cesium iron gallium fluoride (CsFeGaF6) [P312, trigonal]; CAM-B3LYP (remark: doubtful); calculated widest gap near the Fermi level: 6.830 eV
Sc2In3GaN6 [C2/m], neutral Ga-on-Sc antisite, 36-atom cell; DD-PBE0 (remark: doubtful: the cells may differ in a second way, such as a distortion that only some of them made, so their differences needn't come from the stated change); calculated widest gap near the Fermi level: 1.296 eV; calculated gap between filled and empty levels: 1.296 eV
scandium gallium aluminum nitride (Sc2Ga2AlN5) [C2/m, monoclinic]; r2SCAN+D3(BJ); calculated widest gap near the Fermi level: 1.959 eV; calculated gap between filled and empty levels: 1.959 eV
BSe, two-dimensional structure; HSE; calculated widest gap near the Fermi level: 3.865 eV; calculated gap between filled and empty levels: 3.865 eV
cadmium zinc telluride (Cd3ZnTe4) [I-42m, tetragonal], point defect Hg_Cd (site 1 of 2), 1-in-12 replacement; RS-DDH; calculated widest gap near the Fermi level: 1.308 eV; calculated gap between filled and empty levels: 1.308 eV
RbK2SbBr6 [R3, rhombohedral], point defect Se_Br (site 2 of 2), 1-in-18 replacement; HISS; calculated widest gap near the Fermi level: 2.679 eV; calculated gap between filled and empty levels: 1.115 eV; net spin moment of the cell: 1 μB; largest spin moment on one atom: 0.184 μB
KNaMg2P2 [P4mm]; PBE0-1/3; calculated widest gap near the Fermi level: 3.331 eV; calculated gap between filled and empty levels: 3.331 eV
MgCdSSe [P3m1, trigonal], point defect Ag_Mg (next to 4 Se), 1-in-8 replacement; r2SCAN+D4 (remark: doubtful: the moment doesn't fit the electron count, so bands are partly filled on this k-mesh); calculated widest gap near the Fermi level: 1.687 eV; calculated gap between filled and empty levels: 0.000 eV
BaSe2O5 [C2/c], neutral O vacancy (site 3 of 3), 32-atom cell; HSE06+D3(BJ); calculated widest gap near the Fermi level: 3.254 eV; calculated gap between filled and empty levels: 3.254 eV
calcium aluminum selenide (Ca2Al2Se5) [P-3m1, trigonal], point defect Se_i⁰, periodic cell with 36 atoms; r2SCAN+D4; calculated widest gap near the Fermi level: 1.426 eV; calculated gap between filled and empty levels: 1.426 eV
rhodium fluoride (RhF3) [Fd-3m, cubic], point defect O_F, with 8.33% oxygen; RS-DDH; calculated widest gap near the Fermi level: 3.450 eV; calculated gap between filled and empty levels: 3.450 eV; net spin moment of the cell: 1 μB; largest spin moment on one atom: 0.573 μB
PtSi3P2 [P1, triclinic]; HSE; calculated widest gap near the Fermi level: 1.024 eV; calculated gap between filled and empty levels: 1.024 eV
platinum sulfide (PtS) [P42/m, tetragonal], point defect Co_Pt (site 3 of 3), with 6.25% cobalt; DD-r2SCANH; calculated widest gap near the Fermi level: 0.684 eV; calculated gap between filled and empty levels: 0.684 eV; net spin moment of the cell: 1 μB; largest spin moment on one atom: 1.150 μB; vs experiment: undoped PtS (P42/mmc): band gap = 0.64 eV (thermal gap)
indium aluminum nitride (InAl3N4) [Cmmm, orthorhombic], point defect Va_N⁰ (next to 4 Al and 2 In), periodic cell with 32 atoms; HSE; calculated widest gap near the Fermi level: 3.095 eV; calculated gap between filled and empty levels: 0.000 eV
TiSi3C4 [P3m1, trigonal], vanadium substituting for Ti (site 1 of 2), with 12.5% vanadium; HSE; calculated widest gap near the Fermi level: 0.882 eV; calculated gap between filled and empty levels: 0.000 eV; net spin moment of the cell: 1 μB; largest spin moment on one atom: 0.435 μB
TeSe2 [C2, monoclinic]; rVV10; calculated widest gap near the Fermi level: 0.377 eV; calculated gap between filled and empty levels: 0.377 eV